{"compound": "orthorhombic MoO3", "system": "sodium interstitial defect", "method": "the study of a defect in HSE06 (with r2SCAN+rVV10's lattice and size correction)", "HSE06 donor ionization energy [eV]": 0.32, "HSE06 ionization energy of the deepest defect level, measured from the nearer band edge [eV]": 0.32}
{"compound": "BiSbS3", "space_group": "Pnma", "method": "DD-RSH-CAM with spin-orbit coupling", "computed E_gap [eV]": 1.60}
{"compound": "Sn2Zn3Rh2", "space_group": "P6_3/mmc", "system": "(10-11)-oriented surface", "method": "r2SCAN", "surface formation energy [J m⁻²]": 1.04}
{"compound": "Ba2HfTiO6", "space_group": "P4mm", "method": "r2SCAN", "bulk modulus [GPa]": 154}
{"compound": "In2SbSe", "space_group": "P4/mmm", "method": "r2SCAN+rVV10", "lowest energy change on exchanging the positions of two dissimilar atoms [eV]": 1.02}
{"compound": "Cd2V2O7", "space_group": "C2/m", "method": "HSE06", "HSE06 minimum same-k energy spacing from the lowest conduction band to the next near the conduction band minimum (up to 5 eV) [eV]": 0.37}
{"compound": "Cu2BaGeS4", "space_group": "P3_121", "system": "(10-14)-oriented surface", "method": "r2SCAN", "remark": "on (10−14), C next to Ba and Cu, H to S", "E_FS(CH4 dissociation, adjacent fragments, r²SCAN) [eV]": 0.93}
{"compound": "rutile (TiO2)", "method": "HSE06", "computed E_gap [eV]": 3.44, "measured": "band gap 3.0 eV (rutile)"}
{"compound": "LaMoO4", "space_group": "C2/c", "system": "(010) surface", "method": "r2SCAN", "surface formation energy [J m⁻²]": 0.72}
{"compound": "Sc3C4", "space_group": "P4/mnc", "method": "r2SCAN", "net magnetic moment μ [μB/atom]": 0.00}
{"compound": "CaSr8Ba7O16", "space_group": "R-3m", "method": "r2SCAN0", "ΔH_f [eV atom⁻¹]": -2.84}
{"compound": "ReMo2Nb", "space_group": "Immm", "method": "r2SCAN", "bulk modulus [GPa]": 273}
{"compound": "Ti9C2N4", "space_group": "P-3c1", "system": "single indium impurity atom", "method": "r2SCAN", "In solution enthalpy [eV]": 3.99, "E_sol(In) at the solubility limit [eV]": 4.55, "misfit volume of In [Å3]": 5.8}
{"compound": "MoNb4Ta4", "space_group": "I4/mmm", "system": "(110)-oriented surface", "method": "r2SCAN", "surface formation energy [J m⁻²]": 2.33}
{"compound": "SnCdCu2Te2Se2", "space_group": "Fmm2", "system": "neutral selenium monovacancy", "method": "r2SCAN+rVV10", "net moment change per monovacancy (ΔM_vac) [μB]": 0.00}
{"compound": "ZrHf5N5", "space_group": "C2/m", "method": "r2SCANh", "ΔH_f [eV atom⁻¹]": -1.75}
{"compound": "SrPd4Au8", "space_group": "I4/mmm", "method": "r2SCAN", "bulk modulus [GPa]": 128}
{"compound": "Hg2Mg", "space_group": "I4/mmm", "system": "(110)-oriented surface", "method": "PBEsol", "surface formation energy [J m⁻²]": 0.40}
{"compound": "MgSeO3", "space_group": "Pnma", "method": "r2SCAN+rVV10", "crystallographic density D_x [g/cm³]": 4.48, "energy relative to competing phases [meV per atom]": 17, "cohesive energy E_c [eV atom⁻¹]": 4.43}
{"compound": "tungstenite (WS2)", "space_group": "P6_3/mmc", "system": "nitrogen interstitial defect", "method": "the study of a defect in HSE06 (with r2SCAN+rVV10's lattice and size correction)", "acceptor transition level of the defect above the valence band maximum (HSE06) [eV]": 0.76, "HSE06 ionization energy of the deepest defect level, measured from the nearer band edge [eV]": 0.76}
{"compound": "Ag2PtSe", "space_group": "Cmcm", "method": "r2SCAN", "computed E_gap [eV]": 0.00}
{"compound": "LiGeBO4", "space_group": "I-4", "method": "HSE06", "computed E_gap [eV]": 6.81}
{"compound": "Ge2P2S6", "space_group": "Pc", "method": "r2SCAN+rVV10", "crystallographic density D_x [g/cm³]": 2.91, "energy relative to competing phases [meV per atom]": 19, "cohesive energy E_c [eV atom⁻¹]": 3.66}
{"compound": "Y2V2O7", "space_group": "Fd-3m", "method": "r2SCAN+U", "crystallographic density D_x [g/cm³]": 5.20, "energy relative to competing phases [meV per atom]": 40}